{"compound": "orthorhombic AgMgVO4", "space_group": "No. 62", "method": "r²SCAN", "crystallographic density D_x [g cm⁻³]": 4.90, "decomposition energy ΔE_d (compound minus competing phases) [meV per atom]": 11, "cohesive energy (E_coh) [eV atom⁻¹]": 5.17}
{"compound": "orthorhombic ordered Mg0.25Zn0.75O", "space_group": "No. 31", "method": "an optimally tuned hybrid (PBE-based)", "tuned SR EXX fraction [%]": 28.8, "quadratic spread of the Wannier function used to tune the functional [Å²]": 0.95}